Compound & Space group & Method & Volume [Å³/atom] \\
\hline
Si$_{16}$TaW$_7$ & I4/mmm, no. 139 & r²SCAN & 13.5 \\
In$_2$N$_3$Sc & P3m1, no. 156 & r²SCAN & 15.1 \\